Simulation summary

Formula & Space group & Method & Result \\
\hline
LaPtInGe & Immm & DFT-r2SCAN & ρ 9.43 g/cm3; cohesion energy 4.87 eV/atom; electronic density of states at the Fermi level N(EF) 0.412 per eV per atom \\
SnThI6 & P-31c & r2SCAN+rVV10 & ρ 5.15 g/cm3; energy above the convex hull of competing phases 1 meV/atom; cohesion energy 3.39 eV/atom \\
Pt3ThB & P4mm & r2SCAN+rVV10 & ρ 16.68 g/cm3; energy above the convex hull of competing phases -51 meV/atom; cohesion energy 7.21 eV/atom; electronic density of states at the Fermi level N(EF) 0.50 per eV per atom \\
InYF6 & R-3 & r2SCAN+rVV10 & ρ 4.30 g/cm3; energy above the convex hull of competing phases 82 meV/atom; cohesion energy 5.15 eV/atom \\
DyIrGe2 & Immm & DFT-r2SCAN & ρ 11.01 g/cm3; energy above the convex hull of competing phases -29 meV/atom; electronic density of states at the Fermi level N(EF) 0.29 per eV per atom \\
Rh3B2Bi & P-6m2 & r2SCAN+rVV10 & ρ 11.06 g/cm3; cohesion energy 5.72 eV/atom; electronic density of states at the Fermi level N(EF) 0.18 per eV per atom \\
CaTl2O4 & Cmcm & DFT-r2SCAN & ρ 8.78 g/cm3; energy above the convex hull of competing phases -1 meV/atom; cohesion energy 4.01 eV/atom \\
Mo12Ru6SnSe24 & P1 & r2SCAN+rVV10 & ρ 6.89 g/cm3; energy above the convex hull of competing phases 46 meV/atom; cohesion energy 4.80 eV/atom; electronic density of states at the Fermi level N(EF) 0.26 per eV per atom \\